Computed values

At the optB86b-vdW level, SnPb3Se2Te2 (space group Fmm2) shows an energy of mixing from Pb2SeTe and Sn2SeTe in the Pmm2 structure of 2.856 meV/atom.